formula, system, theory, result
third intermediate in the aqueous cleavage of the Si-O bond of Si(OSiH3)3-OH (a cluster model of SiO2) by NH3, "3 further explicit waters, etchant at 1 mol/L, associative path; at this point: adduct", B3LYP-D4/C-PCM, internuclear distance of the scissile Si–O bond to the leaving group 1.986 Å; Si–N distance to the incoming group 1.971 Å; angle of the new bond relative to the bond to the leaving group 84 deg
first transition state in the aqueous cleavage of the Si-O bond of Si(OH)3-OSi(OH)3 (a cluster model of SiO2) by HF with H3PO4, "3 further explicit waters, etchant at 1 mol/L, its parts already together, associative path; at this point: Si-F forms and H transfer", B3LYP-D4/C-PCM, internuclear distance of the scissile Si–O bond to the leaving group 1.641 Å; unsigned wavenumber of the imaginary mode 211 cm⁻¹; forming Si–F bond distance 2.208 Å; angle of the bond being formed to the leaving-group bond 83 deg
seventh transition state in the aqueous cleavage of the Si-O bond of SiF3-OSi(NH2)3 (a cluster model of silicon oxynitride) by HF2⁻, "3 further explicit waters, etchant at 1 mol/L, associative path; at this point: Si-O breaks", B3LYP-D4/C-PCM, internuclear distance of the scissile Si–O bond to the leaving group 3.023 Å; unsigned wavenumber of the imaginary mode 53 cm⁻¹
third intermediate in the aqueous cleavage of the Si-O bond of Si(OH)F2-OSiH3 (a cluster model of SiO2) by HF2⁻ with NH4⁺, "3 further explicit waters, etchant at 1 mol/L, its parts already together, associative path; at this point: adduct", B3LYP-D4/C-PCM, internuclear distance of the scissile Si–O bond to the leaving group 1.796 Å
fourth transition state in the aqueous cleavage of the Si-O bond of Si(OSiH3)2(OCH3)-OSiH3 (a cluster model of SiO2) by water (helped by H3PO4), "3 further explicit waters, etchant at 1 mol/L, associative path; at this point: Si-O breaks and 3 H transfers", B3LYP-D4/C-PCM, internuclear distance of the scissile Si–O bond to the leaving group 2.161 Å; unsigned wavenumber of the imaginary mode 89 cm⁻¹
exchange reaction Si(OCH3)4(g) + SiH2Cl2(g) → SiCl(OCH3)3(g) + SiH2ClOCH3(g), -, ωB97X-D3(BJ), length of the first reactant's silicon–oxygen bond undergoing reaction 1.63 Å; Mayer bond order in reactant 1 of the Si–O bond involved in the reaction 1.21; Hirshfeld charge of Si in the first reactant 0.55 e; separation between the Si and Cl atoms of the second reactant's reacting bond 2.04 Å; BO_Mayer(Si–Cl) of the reacting bond in reactant 2 1.18; Hirshfeld (stockholder) charge of silicon in the second reactant 0.35 e
fourth transition state in the aqueous cleavage of the Si-O bond of Si(OSiH3)F2-OSiH3 (a cluster model of SiO2) by HF, "6 further explicit waters, etchant at 1 mol/L, associative path; at this point: Si-O breaks", B3LYP-D4/C-PCM, internuclear distance of the scissile Si–O bond to the leaving group 2.926 Å; unsigned wavenumber of the imaginary mode 59 cm⁻¹
second intermediate in the aqueous cleavage of the Si-O bond of Si(NH2)3-OSiH3 (a cluster model of silicon oxynitride) by HF2⁻, "3 further explicit waters, etchant at 1 mol/L, associative path; at this point: adduct", B3LYP-D4/C-PCM, internuclear distance of the scissile Si–O bond to the leaving group 1.773 Å; Si–F distance to the incoming group 1.767 Å; angle of the new bond relative to the bond to the leaving group 179 deg